Calculated properties

amorphous In-Ga oxide (In:Ga = 1:2), O atom (bonded to 2 In and 1 Ga; 3.91 Å from the defect) at interstitial H (charge -1; as a hydroxyl; nearest metals Ga at 2.5 Å, In at 2.6 Å, Ga at 2.7 Å, In at 2.7 Å and In at 3.5 Å) by HSE06 on r2SCAN geometries (remark: such values missed their lab check; a learned potential made the glass; metals trap two of the electrons, and in HSE06 such forms are almost never as stable as charge +1; includes a lasting rearrangement of the glass) => oxygen-17 quadrupolar coupling C_Q 7.11 MHz
amorphous InGaZnO4 quenched at 270 K/ps, O atom (bonded to 2 In and 1 Ga; 3.21 Å from the defect) at interstitial H (charge -1; as H on metal; nearest metals Ga at 1.7 Å, Zn at 1.8 Å, Zn at 2.6 Å, In at 3.0 Å and Ga at 3.1 Å) by r2SCAN (remark: such values missed their lab check; a learned potential made the glass; usually not the lowest form at this charge) => oxygen-17 quadrupolar coupling C_Q 5.14 MHz, EFG tensor asymmetry 0.82
amorphous 5:1:6 indium-gallium-zinc oxide, O atom (bonded to 1 In and 3 Zn; 3.04 Å from the defect) at interstitial H (charge -1; as a hydroxyl; nearest metals Zn at 2.4 Å, Zn at 2.5 Å, Zn at 2.5 Å, Ga at 2.7 Å and In at 2.8 Å) by HSE06 on r2SCAN geometries (remark: such values missed their lab check; a learned potential made the glass; it may ionize in a larger cell; metals trap two of the electrons, and in HSE06 such forms are almost never as stable as charge +1; includes a lasting rearrangement of the glass) => oxygen-17 quadrupolar coupling C_Q -5.01 MHz
amorphous In-Ga-Zn oxide (In:Ga:Zn = 3:1:2), O atom (bonded to 2 In and 1 Ga at 1.83 to 2.43 Å), defect-free, quenched sample 3 by LAK on r2SCAN geometries (remark: such values missed their lab check; a learned potential made the glass) => oxygen-17 quadrupolar coupling C_Q 5.64 MHz
amorphous Ga2O3, O atom (bonded to 3 Ga; 2.90 Å from the defect) at an O vacancy holding two H (charge +2; as one H on metal and a hydroxyl; the missing O was bonded to 3 Ga; nearest metals Ga at 1.8 Å, Ga at 1.8 Å, Ga at 2.6 Å, Ga at 3.1 Å and Ga at 3.5 Å) by r2SCAN (remark: such values missed their lab check; a learned potential made the glass) => oxygen-17 quadrupolar coupling C_Q 6.02 MHz, EFG tensor asymmetry 0.42
amorphous 4:2:3 indium-gallium-zinc oxide, O atom (bonded to 1 In, 1 Ga and 1 Zn; to 2 In, 1 Ga and 1 Zn without the defect; 2.60 Å from the defect) at an O vacancy (charge +2; the missing O was bonded to 1 In, 1 Ga and 1 Zn; nearest metals Zn at 2.2 Å, In at 2.2 Å, Ga at 2.3 Å, Zn at 3.3 Å and In at 3.4 Å) by LAK on r2SCAN geometries (remark: such values missed their lab check; a learned potential made the glass) => oxygen-17 quadrupolar coupling C_Q 4.53 MHz
amorphous 4:1:1 indium-gallium-zinc oxide, O atom (bonded to 3 In and 1 Ga; 3.92 Å from the defect) at interstitial H (charge -1; as a hydroxyl; nearest metals In at 2.5 Å, Zn at 2.6 Å, In at 2.7 Å, In at 2.7 Å and In at 3.0 Å) by HSE06 on r2SCAN geometries (remark: such values missed their lab check; a learned potential made the glass; it may ionize in a larger cell; metals trap two of the electrons, and in HSE06 such forms are almost never as stable as charge +1; the sign means little, as η is near 1) => oxygen-17 quadrupolar coupling C_Q 1.37 MHz
amorphous indium-gallium oxide (1:1 In:Ga), O atom (bonded to 3 In and 1 Ga; 3.38 Å from the defect) at interstitial H (charge -1; as H on metal; nearest metals Ga at 1.7 Å, In at 2.0 Å, In at 2.7 Å, Ga at 3.0 Å and In at 3.6 Å) by r2SCAN (remark: such values missed their lab check; a learned potential made the glass; usually not the lowest form at this charge) => oxygen-17 quadrupolar coupling C_Q -1.01 MHz, EFG tensor asymmetry 0.70
amorphous indium-gallium oxide (3:1 In:Ga), O atom (bonded to 2 In and 1 Ga at 1.86 to 2.15 Å), quenched sample no. 4, free of defects by HSE06 on r2SCAN geometries (remark: such values missed their lab check; a learned potential made the glass) => oxygen-17 quadrupolar coupling C_Q 5.44 MHz
amorphous 1:3:2 indium-gallium-zinc oxide, O atom (bonded to 2 In, 1 Ga and 1 Zn; 2.57 Å from the defect) at interstitial H (charge -1; as H on metal; nearest metals In at 1.8 Å, Zn at 2.0 Å, In at 2.8 Å, Ga at 2.9 Å and Zn at 3.2 Å) by r2SCAN (remark: such values missed their lab check; a learned potential made the glass; usually not the lowest form at this charge) => oxygen-17 quadrupolar coupling C_Q 3.82 MHz, EFG tensor asymmetry 0.80
amorphous In-Zn oxide (In:Zn = 1:1), O atom (bonded to 3 In and 1 Zn; 2.43 Å from the defect) at an O vacancy holding one H (charge +1; as H on metal; the missing O was bonded to 3 In and 1 Zn; nearest metals In at 2.0 Å, In at 2.3 Å, In at 2.5 Å, Zn at 2.6 Å and Zn at 2.6 Å) by LAK on r2SCAN geometries (remark: such values missed their lab check; a learned potential made the glass) => oxygen-17 quadrupolar coupling C_Q -2.48 MHz
amorphous 2:2:1 indium-gallium-zinc oxide, O atom (bonded to 2 In and 2 Ga at 1.83 to 2.64 Å), quenched sample no. 6, free of defects by LAK on r2SCAN geometries (remark: such values missed their lab check; a learned potential made the glass; the sign means little, as η is near 1) => oxygen-17 quadrupolar coupling C_Q -2.89 MHz
amorphous 1:1:4 indium-gallium-zinc oxide, O atom (bonded to 1 Ga and 3 Zn at 1.86 to 2.09 Å), quenched sample no. 4, free of defects by LAK on r2SCAN geometries (remark: such values missed their lab check; a learned potential made the glass) => oxygen-17 quadrupolar coupling C_Q -3.08 MHz
amorphous 2:1:1 indium-gallium-zinc oxide, O atom (bonded to 1 In and 3 Zn; 3.19 Å from the defect) at an O vacancy (charge +2; the missing O was bonded to 1 In, 1 Ga and 2 Zn; nearest metals Zn at 1.9 Å, Ga at 2.0 Å, In at 2.0 Å, Zn at 2.7 Å and Zn at 3.7 Å) by LAK on r2SCAN geometries (remark: such values missed their lab check; a learned potential made the glass; includes a lasting rearrangement of the glass) => oxygen-17 quadrupolar coupling C_Q 1.22 MHz
amorphous Ga-Zn oxide (Ga:Zn = 2:1), O atom (bonded to 3 Ga; 3.79 Å from the defect) at interstitial H (charge -1; as a hydroxyl; nearest metals Ga at 2.5 Å, Ga at 2.5 Å, Zn at 2.6 Å, Zn at 2.7 Å and Ga at 3.1 Å) by r2SCAN (remark: such values missed their lab check; a learned potential made the glass; metals trap two of the electrons, and in HSE06 such forms are almost never as stable as charge +1; includes a lasting rearrangement of the glass) => oxygen-17 quadrupolar coupling C_Q 5.54 MHz, EFG tensor asymmetry 0.63
amorphous In-Ga-Zn oxide (In:Ga:Zn = 1:3:6), O atom (bonded to 4 Zn; 3.72 Å from the defect) at interstitial H (charge -1; as a hydroxyl; nearest metals Zn at 2.4 Å, Zn at 2.4 Å, In at 2.6 Å, Zn at 2.7 Å and Zn at 2.7 Å) by LAK on r2SCAN geometries (remark: such values missed their lab check; a learned potential made the glass; metals trap two of the electrons, and in HSE06 such forms are almost never as stable as charge +1) => oxygen-17 quadrupolar coupling C_Q 2.64 MHz
In2O3 with an amorphous structure, O atom (bonded to 4 In; to 3 In without the defect; 3.40 Å from the defect) at an O vacancy holding one H (charge -1; as H on metal; the missing O was bonded to 3 In; nearest metals In at 1.8 Å, In at 1.9 Å, In at 2.2 Å, In at 3.5 Å and In at 3.5 Å) by LAK on r2SCAN geometries (remark: such values missed their lab check; a learned potential made the glass; it may ionize in a larger cell; metals trap two of the electrons, and in HSE06 such forms are almost never as stable as charge +1) => oxygen-17 quadrupolar coupling C_Q -2.59 MHz
amorphous In-Ga oxide (In:Ga = 1:5), O atom (bonded to 2 In and 2 Ga; 3.06 Å from the defect) at an O vacancy (charge +2; the missing O was bonded to 2 In and 2 Ga; nearest metals Ga at 2.0 Å, In at 2.4 Å, In at 3.0 Å, Ga at 3.1 Å and In at 3.3 Å) by LAK on r2SCAN geometries (remark: such values missed their lab check; a learned potential made the glass; includes a lasting rearrangement of the glass) => oxygen-17 quadrupolar coupling C_Q 2.20 MHz
amorphous 1:2:1 indium-gallium-zinc oxide, O atom (bonded to 2 In, 1 Ga and 1 Zn; 3.50 Å from the defect) at an O vacancy holding one H (charge +1; as H on metal; the missing O was bonded to 2 In and 1 Ga; nearest metals In at 2.0 Å, In at 2.1 Å, Ga at 3.0 Å, In at 3.3 Å and Zn at 3.3 Å) by LAK on r2SCAN geometries (remark: such values missed their lab check; a learned potential made the glass) => oxygen-17 quadrupolar coupling C_Q -1.97 MHz
amorphous 1:4:1 indium-gallium-zinc oxide, O atom (bonded to 3 In; 3.97 Å from the defect) at an O vacancy holding two H (charge 0; as two H on metals; the missing O was bonded to 3 Ga; nearest metals Ga at 1.8 Å, Ga at 2.0 Å, Ga at 2.4 Å, Ga at 2.8 Å and Zn at 3.2 Å) by HSE06 on r2SCAN geometries (remark: such values missed their lab check; a learned potential made the glass) => oxygen-17 quadrupolar coupling C_Q 6.69 MHz
amorphous indium-zinc oxide (1:3 In:Zn), O atom (bonded to 2 In and 2 Zn; 3.05 Å from the defect) at an O vacancy holding two H (charge +2; as one H on metal and a hydroxyl; the missing O was bonded to 1 In and 3 Zn; nearest metals Zn at 2.0 Å, Zn at 2.3 Å, Zn at 2.4 Å, In at 2.4 Å and Zn at 3.2 Å) by r2SCAN (remark: such values missed their lab check; a learned potential made the glass) => oxygen-17 quadrupolar coupling C_Q 1.46 MHz, EFG tensor asymmetry 0.74
amorphous gallium-zinc oxide (1:1 Ga:Zn), O atom (bonded to 3 Ga; 3.58 Å from the defect) at interstitial H (charge +1; as a hydroxyl; nearest metals Ga at 2.4 Å, Ga at 2.4 Å, Ga at 2.9 Å, Ga at 3.1 Å and Ga at 3.7 Å) by HSE06 on r2SCAN geometries (remark: such values missed their lab check; a learned potential made the glass) => oxygen-17 quadrupolar coupling C_Q 5.70 MHz
amorphous 2:3:1 indium-gallium-zinc oxide, O atom (bonded to 2 In and 1 Ga; 3.16 Å from the defect) at interstitial H (charge -1; as a hydroxyl; nearest metals Zn at 2.4 Å, In at 2.5 Å, In at 2.5 Å, In at 2.6 Å and In at 2.9 Å) by HSE06 on r2SCAN geometries (remark: such values missed their lab check; a learned potential made the glass; metals trap two of the electrons, and in HSE06 such forms are almost never as stable as charge +1; includes a lasting rearrangement of the glass) => oxygen-17 quadrupolar coupling C_Q 6.25 MHz
amorphous indium-gallium oxide (2:1 In:Ga), O atom (bonded to 1 In and 3 Ga; 3.07 Å from the defect) at interstitial H (charge +1; as a hydroxyl; nearest metals Ga at 2.5 Å, Ga at 2.6 Å, Ga at 2.6 Å, In at 2.8 Å and In at 2.9 Å) by HSE06 on r2SCAN geometries (remark: such values missed their lab check; a learned potential made the glass) => oxygen-17 quadrupolar coupling C_Q 2.50 MHz